Simulation summary

r2SCAN gives Ti4CuZnC2 in P-6m2 an average Ti Bader charge of 1.49 e, an average Cu Bader charge of -0.98 e, an average Zn Bader charge of -0.90 e and an average C Bader charge of -2.04 e.
r2SCAN gives scandium ruthenium boride (ScRuB4) in Cmmm a modulus of rigidity (G) of 185 GPa, a Young's modulus of 443 GPa, a Poisson ratio of 0.20, a theoretical density of 5.56 g/cm^3, a bulk modulus B of 244 GPa and a universal anisotropy index (5G_V/G_R + K_V/K_R − 6) of 0.08.
r2SCAN shifted to the HSE06 gap predicts that GeRuS in Pmn21 has a refractive index extrapolated to infinite wavelength of 3.88, an optical dielectric constant of 15.1, a refractive index at a wavelength of 589 nm of 5.09, a birefringence Δn at long wavelengths of 0.227, a birefringence Δn at 589 nm of 0.548 and a threshold energy for direct absorption of 1 per micrometer of 1.75 eV.
r2SCAN+rVV10 gives sodium cerium tin chloride (Na2CeSnCl8) in P2/m a ΔH_f of -1.95 eV/atom.